BaPb5O6 in C2/m by HSE06 hybrid DFT -> electron effective mass 0.31 m_e